DFT results

compound; space group; system; method; surface formation energy [J/m²]
SrNiCuSi; R3m; (11-20) surface, 8.1 Å film; DFT (r2SCAN); 1.2
cubic WRu12(001) slab; Im-3, no. 204; 7.1 Å thick layer; DFT-PBEsol; 3.0